Simulation summary

V3Ag2S6Te in No. 189 (under uniaxial strain of -1.2% in the [1-100] direction) was studied in vdW-DF, where its density of states within about 0.4 eV of the Fermi level equals 0.455 states/eV per atom.
PbSi5C3Ge3 in No. 156 was studied in r2SCAN, where its density of states within about 0.4 eV of the Fermi level equals 0.090 states/eV per atom.
ZrCaC4 in No. 10 (P-1 chemical order, 67% hetero-pairs) was studied in LDA, where its density of states within about 0.4 eV of the Fermi level equals 0.258 states/eV per atom.
Cu3PS4 in Pmc21 was studied in PBEsol, where its density of states within about 0.4 eV of the Fermi level equals 0.459 states/eV per atom and its energy relative to the Pmn21 order equals 127.4 meV/atom.
Within WC, Hf2TiMoSi2 in P21/m is found to have a density of states within about 0.4 eV of the Fermi level of 0.592 states/eV per atom, a spin polarisation near the Fermi level of -10.39 % and a largest spin moment on one atom of 0.397 μB.
Within PBEsol, Al3Ga3N2As4 in No. 156 (with the lattice vectors of In3Al3N2As4) is found to have a density of states within about 0.4 eV of the Fermi level of 0.119 states/eV per atom.
Within PBEsol, CdCu2 in No. 194 (uniaxially strained by +2% along [11-20], zero transverse strain) is found to have a density of states within about 0.4 eV of the Fermi level of 0.356 states/eV per atom, an energy relative to the unstrained cell of 2.740 meV/atom and a uniaxial stress, positive in tension of 3.224 GPa.
Hf2WTiO8 in Pm was studied in r2SCAN, where its density of states within about 0.4 eV of the Fermi level equals 0.289 states/eV per atom, its spin polarisation near the Fermi level equals 63.67 % and its largest spin moment on one atom equals 0.869 μB.